Crystal; Case; Theory; Remark; Result
reaction (CH3)3CN* + O* → CH3C(CH2)(CH3)N* + OH* on the Mo(321) surface; -; rev-vdW-DF2; this method missed its lab check; transition-state energy relative to the separately adsorbed reactants 1.35 eV
hydrolysis of the Si–N bond in the silicon nitride cluster model Si(NH2)2F-NHSiH3 by water in aqueous solution; no further explicit waters, etchant at 1 mol/L, associative path; ωB97M-V/C-PCM//B3LYP-D4; this method missed its lab check; Gibbs free energy of the product complex relative to the separated reactants at 25 °C -24.0 kJ/mol
the gas-phase reaction SiI3N(CH3)2 → SiIN(CH3)2 + I2; -; PBE0-D3(BJ); -; "modulus of the imaginary harmonic frequency of the transition structure 216 1/cm; shortest Si-I distance in the transition state (breaking bond) 2.399 Å; longest Si-I distance in the transition state (breaking bond) 3.821 Å; d_TS(I–I) of the forming bond 3.678 Å"
clean AlN(0001)-2×2 with Al adatoms; "reaction SiH4(g) → SiH3* + H* (dissociative adsorption; SiH3 goes to the Al adatom and H to the Al rest atom) at an adatom and the nearest rest atom (bare Al and bare Al), 1.00 nm² cell"; r2SCAN+rVV10; not checked against measurements; E_ads before reaction (negative = bound) -0.58 eV
interstitial O near the a-HfO2/a-InGaZnO4 interface; 0.5 Å into the amorphous HfO2 from interface 1, bonded to 1 Hf + 1 O + 1 Zn at charge 0, bonded to 1 Hf + 1 In + 1 Zn at charge -2; DFT-HSE06; "one site in one model; its depth differs with its charge"; "net spin polarization N↑ − N↓ in charge state -2 0.00 Bohr magnetons; shortest interatomic distance from the O atom to a bonded neighbour, Zn, charge state -2 2.03 Å; IAO partial charge on O (charge state -2) -0.95 e"
wurtzite GaN with Zr on 12.5% of the cation sites and compensating vacancies on 4.17% of the cation sites; stress-free, one quasi-random Ga40Zr6N48 cell; DFT-r2SCAN; not checked against measurements; longitudinal wave velocity along the c axis at constant electric displacement 7.13 km s⁻¹
gas-phase reaction GaCl2(OMe) → GaHCl2 + HCHO; -; r2SCAN-D4//PBE0-D3(BJ); not checked against measurements; ΔH_rxn at 298 K 132.6 kJ/mol
O at an interstitial site in amorphous In-Ga oxide (In:Ga = 2:1 at. ratio); at a site where it rests at charge 0 as a peroxide ion, with O bonded to Ga at 1.98 Å, In at 2.30 Å, In at 2.32 Å, and O bonded to Ga at 2.13 Å, In at 2.13 Å; HISS; "a learned potential made the glass; not checked against measurements, and a related check on crystals missed; a single hole may be bound too weakly; one site in one model"; "E_c − ε(0/-1) 0.96 eV; E_c − ε(-1/-2) 1.97 eV; acceptor ionization energy (0/-1) 2.34 eV; ε(-1/-2) − E_v 1.33 eV"
splitting of Ge(OH)F2-OGe(OH)3 (GeO2 model cluster) at the Ge–O bond by H2O2 (its O–O bond remaining unbroken) under aqueous conditions; with 3 extra explicit water molecules and 1 M etchant, via an associative route; ωB97M-V/SMD//B3LYP-D4; this method missed its lab check; "gas-phase electronic term ΔE‡_gas of the Gibbs energy of activation at 25 °C 59.3 kJ/mol; continuum solvation term of the activation Gibbs energy ΔG‡ at 25 °C -25.4 kJ/mol; zero-point vibrational energy (ZPVE) contribution to the Gibbs energy of activation at 25 °C -6.2 kJ/mol; thermal enthalpy contribution to the Gibbs free energy of activation at 25 °C -0.8 kJ/mol; entropy term (-TΔS) of the free energy barrier at 25 °C 2.0 kJ/mol"
elementary step HN(CH3)2* + * → CH3NHCH2* + H* on Rh(111); -; harmonic transition-state theory on r2SCAN+rVV10//rev-vdW-DF2; "the same calculation in rev-vdW-DF2 missed its lab check on barriers; the slab's lower magnetic state isn't used"; "log10(k_f/s⁻¹) at 200 °C 6.8; log10(k_f/s⁻¹) at 300 °C 7.8; log10(k_f/s⁻¹) at 400 °C 8.5; log10 k_b (s⁻¹ per site, unit coverages) at 300 °C 5.2; log10 of the reactive sticking probability at 300 °C 0.0"
elementary step cyclo[C(C(C)(CH2))CCHC(CH2)CHCH]* -> cyclo[C(C(C)(CH2))CCC(CH2)CHCH]* + H* on the Ru(10-15) surface; -; optB88-vdW//rev-vdW-DF2; not checked against measurements; reaction energy at infinite separation of the adsorbed species -0.17 eV
a-InGaZnO4 at a low density of 5.53 g/cm³; O atom (bonded to 1 In, 2 Ga and 1 Zn at 1.90 to 2.17 Å) (the lower in coupling of 2 such), quenched sample no. 5, free of defects; r2SCAN with semicore states; "such values missed their lab check; a learned potential made the glass"; ¹⁷O quadrupole coupling C_Q (eQV_zz/h) -2.29 MHz
reaction CHCH2CCCHCHC* + O* → CHCHCCCHCHC* + OH* on the Ir(211) surface; -; rev-vdW-DF2; not checked against measurements; reaction energy at infinite separation of the adsorbed species -0.03 eV
amorphous HfO2 surface with an OH density of 6.7 nm⁻²; "reaction O-H* + Hf(NEtMe)4 → O-Hf(NEtMe)3* + HNEtMe (Hf(NEtMe)4 = tetrakis(ethylmethylamido)hafnium) at a full inhibitor layer of (dimethylamino)trimethylsilane (bound by SiMe3(NMe2) + H* → SiC3H9* + C2H7N; 2.5 per nm²), less one molecule per cell,, 1.19 nm² supercell"; rev-vdW-DF2//r2SCAN+rVV10; "not checked against measurements; one patch of a glass that a learned potential made"; "energy of the adsorbed products relative to the separated reactants -1.08 eV; reaction energy from the separated reactants to the separated products -1.52 eV"
amorphous ternary oxide containing gallium and zinc in a mole ratio of 1 to 1; "O atom (bonded to 1 Ga and 2 Zn; 2.57 Å from the defect) at an O vacancy (charge 0; the missing O was bonded to 2 Ga and 2 Zn; nearest metals Ga at 1.4 Å, Ga at 1.6 Å, Zn at 2.3 Å, Zn at 2.8 Å and Zn at 2.9 Å)"; DFT-r2SCAN; "not checked against measurements; a learned potential made the glass; with the core hole its sign may differ"; "O 1s XPS binding energy shift (initial-state approximation) referenced to the mean of all O sites in the defect-free film 0.03 eV; initial-state O 1s core-level binding energy shift relative to the same atom in the defect-free structure 0.16 eV"
transition state of the gas-phase ligand exchange TiI4 + SiH3N(CH3)2 → Ti(N(CH3)2)I3 + SiH3I; singlet PES; ωB97X-D3(BJ); -; "abs(ν_imag) 104 1/cm; net charge of the first reactant fragment from Hirshfeld population analysis 0.01 e"
β-molybdenum disilicide; As on the Si site; DFT-HSE06; "a further charge may be stable; this method missed its lab check"; "highest stable charge q 1 e; lowest stable net charge 0.00 e"
third transition state for Ge–O bond cleavage in Ge(OH)2F-OGe(OH)3 (GeO2 cluster model) by HCl in water; "3 further explicit waters, etchant at 1 mol/L, its parts already together, associative path; at this point: Ge-O breaks"; B3LYP-D4/C-PCM; -; "length of the Ge–O bond to the leaving group 2.762 Å; magnitude of the unstable-mode frequency 53 1/cm"
amorphous ternary oxide containing indium and gallium in a mole ratio of 1 to 1; "O atom (neighbours In at 2.04 Å (which has 6 O), In at 2.14 Å (5 O), In at 2.15 Å (7 O); 3.4 Å from the defect) at an O vacancy (charge 0; the missing O was bonded to 1 In and 2 Ga; nearest metals Ga at 1.4 Å, Ga at 1.6 Å, In at 2.6 Å, In at 3.8 Å and In at 3.9 Å), broadened by 1 eV, energy scale aligned to the experimental peak of ZnO"; LAK with a full core hole on r2SCAN geometries; "such values missed their lab check; a learned potential made the glass"; "O K-edge absorption onset at a cross section of 0.25 Mb 531.25 eV; center of gravity of the O K-edge absorption from 528 to 548 eV 538.41 eV; O K-edge NEXAFS peak position (1st of 5) 533.3 eV; E_peak (O K-edge XAS, 2nd of 5 peaks) 538.2 eV; energy of the 3rd of 5 peaks in the O K-edge XAS spectrum 540.2 eV; O K-edge NEXAFS peak position (4th of 5) 543.2 eV"
gas-phase reaction CrCl4 → CrCl3 + Cl; -; a collision-limit estimate on PBE0-D3(BJ); not checked against measurements; "upper limit of log10 k∞ (k∞ in s⁻¹) at 200 °C -8.5; upper limit of log10 k∞ (k∞ in s⁻¹) at 300 °C -4.0; upper limit of log10 k∞ (k∞ in s⁻¹) at 400 °C -0.9"
(Li, Si)-codoped w-AlN with Li on 2.08% and Si on 4.17% of cation sites; relaxed lattice parameters and positions (zero stress), one Al45Si2LiN48 SQS, no configurational averaging; DFT-HSE06; not checked against measurements; "unit-cell parameter a 3.101 Å; unit-cell edge c 4.960 Å"
Ba-doped m-Hf0.5Zr0.5O2 (P21/c), 3.12 cat% Ba, with 1.56% compensating O vacancies; coherent with the (111) plane of the polar phase at +1% biaxial strain, in its own most stable orientation, one SQS supercell (Zr16Hf15BaO63); DFT (LDA); not checked against measurements; "minimum pseudocubic lattice parameter 4.896 Å; intermediate edge length of the pseudocubic cell 5.052 Å; long-axis lattice parameter of the pseudocubic cell 5.266 Å"
amorphous In-Ga-Zn-O (In:Ga:Zn = 10:1:1); "H atom (of a hydroxyl; nearest O at 0.970 and 2.33 Å; its O has Ga at 2.00 Å (which has 6 O), In at 2.17 Å (4 O)) at interstitial H (charge -1; as a hydroxyl; nearest metals In at 2.6 Å, Ga at 2.6 Å, Ga at 2.8 Å, In at 2.8 Å and In at 3.1 Å)"; HSE06 on r2SCAN geometries; "such values missed their lab check, which had only other elements; a learned potential made the glass; it may ionize in a larger cell; metals trap two of the electrons, and in HSE06 such forms are almost never as stable as charge +1; includes a lasting rearrangement of the glass"; "²H QCC (C_Q) 0.289 MHz; quadrupolar asymmetry 0.06"
amorphous In-Ga-Zn oxide (In:Ga:Zn = 2:2:1); O atom (bonded to 1 In, 2 Ga and 1 Zn at 1.85 to 2.35 Å), defect-free, quenched sample 1; DFT-r2SCAN; "such values missed their lab check; a learned potential made the glass"; "¹⁷O quadrupole coupling C_Q (eQV_zz/h) 2.43 MHz; quadrupolar asymmetry 0.83"